First-principles data

magnesium–rhodium neutral-atom pair in isolation, lowest electronic state found, spin-unrestricted
functional: scalar-relativistic Hartree-Fock
remark: unlike r2SCAN's
difference between the numbers of majority- and minority-spin electrons at 0.6 Å: 5
difference between the numbers of majority- and minority-spin electrons at 2.2 Å: 3

an isolated pair of neutral Sc and Cs atoms, lowest electronic state found, spin-unrestricted
functional: scalar-relativistic r2SCAN
remark: spin-contaminated, so the true ground state's may differ
difference between the numbers of majority- and minority-spin electrons at 0.35 Å: 0.00
difference between the numbers of majority- and minority-spin electrons at 1.5 Å: 2